Simulation summary

Within LDA, B2 nickel monoaluminide (4 GPa) is found to have a calculated electronic band gap of 0.00 eV. In the lab, NiAl (CsCl structure, Pm-3m) at ambient pressure shows a band gap of 0 eV (metallic, no gap).